First-principles data

crystal	case	theory	remark	ETS relative to the separated reactants [eV]	activation barrier from the adsorbed state [eV]
a-Al2O3 with an OH site density of 7.2 sites/nm²	reaction [C5H9O2]* + MoO2Cl2 → Cl* + [C5H9O2]MoO2Cl* at a full inhibitor layer of pivalic acid (bound by tBuCOOH + OH* → C5H9O2* + H2O; 3.6 per nm²), surface cell area 1.11 nm²	optB88-vdW//r2SCAN+rVV10	not checked against measurements; a higher saddle may lie on the way; an unconfirmed saddle; one patch of a glass that a learned potential made; the slab has a lower form	1.85	2.27